First-principles data

compound, symmetry, case, theory, result
Y13Co2, C2/m, "double counting: fixed, bands: r2scan, kelvin: 600", "r²SCAN+DMFT at 600 K with a fixed double counting, paramagnetic", band gap of the paramagnetic state from DMFT 0.0 eV; effective mass enhancement from dynamical mean-field theory 1.04; coefficient of the T-linear electronic heat capacity per formula unit in DMFT 53.2 mJ/(mol K²); maximum persistent local magnetic moment along one axis in the paramagnetic state (DMFT) 0.20 Bohr magnetons; maximum DMFT instantaneous local moment √⟨m_z²⟩ 1.41 Bohr magnetons
magnesium monoxide (MgO), "Fm-3m, cubic", -, derived from r²SCAN and from AFQMC on cohesion (with the RPA's size correction), atomization energy per unit volume calculated with AFQMC 0.558 eV/Å³
alumotantite (aluminum orthotantalate), -, -, G0W0 with the Bethe-Salpeter equation (from r²SCAN), lowest direct exciton energy (G0W0+BSE) 5.10 eV; calculated binding energy of the exciton associated with the optical gap 0.54 eV
LiFe3Ni12, "P4/mmm, tetragonal", -, DFT (r2SCAN), first-step mass gain due to S uptake 1.8 %